r²SCAN run on HfZrPt4Al2 (space group P-6m2) finished: imaginary dielectric function ε2 (interband only) at 3 eV = 18, imaginary dielectric function ε2 (interband only) at 5 eV = 9.2
r²SCAN run on Pd3Al2 (space group I4/mmm) finished: imaginary dielectric function ε2 (interband only) at 0.5 eV = 56, imaginary dielectric function ε2 (interband only) at 0.75 eV = 20, imaginary dielectric function ε2 (interband only) at 1 eV = 18, imaginary dielectric function ε2 (interband only) at 1.25 eV = 13, imaginary dielectric function ε2 (interband only) at 1.5 eV = 9.7, imaginary dielectric function ε2 (interband only) at 2 eV = 6.3